| crystal | space group | case | functional | remark | formation energy [eV] |
|---|---|---|---|---|---|
| hexagonal Y2Ir3Ga | P63/mmc, hexagonal | neutral Ir monovacancy (V_Ir), 36-atom cell, from the pure elements | SevenNet-0 (machine-learned potential) | - | 2.1 |
| orthorhombic ordered In0.6Al0.4P0.4As0.6 | Imm2, orthorhombic | neutral As self-interstitial (As_i), 30-atom cell, from the pure elements | WC | doubtful: it includes the strain energy of another functional's geometry | 2.8 |